Calculated properties

Task: estimate the HSE result for the Ir<sub>C</sub> defect in diamond (carbon) (energetically preferred configuration in each charge state).
Answer: isotropic principal value of the elastic dipole (positive if it expands the crystal) (charge +1, Fermi level at the valence band top) 38.5 eV

Task: estimate the GGA-PBEsol result for the Mg<sub>i</sub> defect in BN (boron nitride) (F-43m) (at the global minimum of its migration energy profile) (remark: not checked against measurements).
Answer: isotropic principal value of the elastic dipole (positive if it expands the crystal) (charge +2, Fermi level at the valence band top) 33.8 eV

Q: What does GGA-PBEsol give for the Ge<sub>Ni</sub> defect in beta-nickel monoaluminide (remark: not checked against measurements)?
A: The isotropic principal value of the elastic dipole (positive if it expands the crystal) is 8.3 eV.

Q: What does HSE give for the Zn<sub>i</sub> defect in Si (silicon) (energetically preferred configuration in each charge state)?
A: The isotropic principal value of the elastic dipole (positive if it expands the crystal) (charge +2, Fermi level at the valence band top) is 6.8 eV.

Q: What does DD-r2SCAN give for Pb on Mg's site in MgO (Fm-3m) (in its lowest form at each charge) (remark: not checked against measurements)?
A: The isotropic principal value of the elastic dipole (positive if it expands the crystal) (charge +2, Fermi level at the valence band top) is 13.8 eV.

Task: estimate the r²SCAN result for the Mg<sub>Zr</sub> defect in rock-salt zirconium mononitride (Fm-3m) (remark: not checked against measurements).
Answer: isotropic principal value of the elastic dipole (positive if it expands the crystal) -4.6 eV

Task: estimate the r²SCAN result for the Hf<sub>Cu</sub> defect in Cu (copper) (remark: the same calculation in PBEsol missed its lab check).
Answer: isotropic principal value of the elastic dipole (positive if it expands the crystal) 11.0 eV

Task: estimate the r²SCAN result for the Mo<sub>W</sub> defect in W (tungsten) (remark: the same calculation in PBEsol missed its lab check).
Answer: isotropic principal value of the elastic dipole (positive if it expands the crystal) -0.5 eV

Q: What does RPBE give for Sc on Ta's site in rock-salt TaC (Fm-3m) (remark: not checked against measurements)?
A: The isotropic principal value of the elastic dipole (positive if it expands the crystal) is 2.6 eV.

Q: What does GGA-PBEsol give for vanadium on a lattice site in Ag (elemental silver) (remark: this method missed its lab check)?
A: The isotropic principal value of the elastic dipole (positive if it expands the crystal) is -0.6 eV.

Task: estimate the GGA-PBEsol result for the Ti<sub>i</sub> defect in Ge (germanium) (at the global minimum of its migration energy profile) (remark: the same calculation in r2SCAN missed its lab check).
Answer: isotropic principal value of the elastic dipole (positive if it expands the crystal) (charge +1, Fermi level at the valence band top) 6.3 eV

Task: estimate the RPBE result for the Mo<sub>Ni</sub> defect in Ni (nickel) (remark: this method missed its lab check).
Answer: isotropic principal value of the elastic dipole (positive if it expands the crystal) 4.8 eV

Task: estimate the RPBE result for W on Mo's site in Mo (Im-3m) (remark: the same calculation in PBEsol missed its lab check).
Answer: isotropic principal value of the elastic dipole (positive if it expands the crystal) 0.5 eV

Task: estimate the r²SCAN result for the Mo<sub>Ru</sub> defect in B2 ruthenium aluminide (remark: not checked against measurements).
Answer: isotropic principal value of the elastic dipole (positive if it expands the crystal) 5.6 eV

Q: What does GGA-PBEsol give for the P<sub>Si</sub> defect in fluorite-type cobalt disilicide (remark: not checked against measurements)?
A: The isotropic principal value of the elastic dipole (positive if it expands the crystal) is -1.4 eV.

Task: estimate the RPBE result for the Ga<sub>Ti</sub> defect in TiN (titanium mononitride) (remark: not checked against measurements).
Answer: isotropic principal value of the elastic dipole (positive if it expands the crystal) 1.8 eV